Ni1 Sb1 Te1 in P2₁3 was studied in PBEsol, where its polycrystalline Poisson's ratio ν (Hill average) equals 0.271, its polycrystalline P-wave velocity equals 4.465 km/s, its polycrystalline shear wave velocity equals 2.503 km/s and its θD from the mean sound velocity equals 303.1 K.
A15 Mo₃Pt was studied in AM05, where its polycrystalline Poisson's ratio ν (Hill average) equals 0.352, its polycrystalline P-wave velocity equals 5.695 km/s, its polycrystalline shear wave velocity equals 2.723 km/s and its θD from the mean sound velocity equals 367.9 K.
Hf6MnVN2 in Amm2 was studied in PBEsol, where its polycrystalline Poisson's ratio ν (Hill average) equals 0.318, its polycrystalline P-wave velocity equals 4.551 km/s, its polycrystalline shear wave velocity equals 2.353 km/s and its θD from the mean sound velocity equals 313.6 K.
ZrNbMoIr in F-43m was studied in HSE06, where its polycrystalline Poisson's ratio ν (Hill average) equals 0.297.
Cr3 Pd1 in Pm3̄n was studied in r2SCAN, where its polycrystalline Poisson's ratio ν (Hill average) equals 0.396, its polycrystalline P-wave velocity equals 6.134 km/s, its polycrystalline shear wave velocity equals 2.543 km/s and its θD from the mean sound velocity equals 371.0 K.
C5 Ca4 Fe1 Mn1 Ni1 in Cm was studied in PBEsol, where its polycrystalline Poisson's ratio ν (Hill average) equals 0.309, its polycrystalline P-wave velocity equals 6.194 km/s, its polycrystalline shear wave velocity equals 3.254 km/s and its θD from the mean sound velocity equals 435.1 K.
Ga2 Te5 in C2/m was studied in r2SCAN+D3(BJ) (remark: doubtful), where its polycrystalline Poisson's ratio ν (Hill average) equals 0.241.
Within PBEsol, NaLi3Ti4Ir4Sn4 in P-43m is found to have a polycrystalline Poisson's ratio ν (Hill average) of 0.298, a polycrystalline P-wave velocity of 5.003 km/s, a polycrystalline shear wave velocity of 2.681 km/s and a θD from the mean sound velocity of 357.4 K.